Computed values

HSE12s+SOC gives rhombohedral Al₄Pt₂Ru [R-3m, no. 166] (under uniaxial strain of -1% in the [0001] direction) a calculated band gap of 0.00 eV.